Within r2SCAN meta-GGA, Ti<sub>2</sub>W<sub>3</sub>N<sub>6</sub> (space group P6<sub>3</sub>/mcm) is found to have a net spin moment of 0.00 μB/atom.